| Crystal | Symmetry | Case | Functional | Calculated VBM–CBM gap [eV] |
|---|---|---|---|---|
| YAgCu(110) surface | I4mm, No. 107 | 12.5 Å thick film | r2SCAN | 0.00 |
| Pt3Au(110) surface | P4/mmm, No. 123 | 7.9 Å thick film | vdW-DF3-opt1 | 0.00 |
| Cs2BaZn2S4 | C2/m, No. 12 | - | mBJ | 3.73 |
| CsKRhF6 | P3m1 | - | PBEsol | 0.00 |
| Cd6Zn4Se2Te5S3 | Pm | - | HSE06 | 1.06 |
| WNi2 | Immm | (110) surface, 8.5 Å film | HSE06 | 0.00 |
| RbIn4I5 | - | (100) film, about 11 Å thick ({310} on the underlying cubic axes) | HSE06 | 2.48 |
| Ru4Ir4Co(100) surface | I4/mmm, No. 139 | 8.0 Å thick film | vdW-DF-cx | 0.00 |
| Sc2AgZn | Pmma | - | r2SCAN | 0.00 |
| Se (selenium) | - | (001) film, thickness ~11 Å, S replacing the outermost Se atoms | r2SCAN+D3(BJ) | 0.00 |
| Sc6Si2C(111) surface | Fm-3m, No. 225 | 20.0 Å thick film | HSE12s | 0.00 |
| RuNiCuAl2 | I4mm | (110) surface, 6.3 Å film | r2SCAN | 0.00 |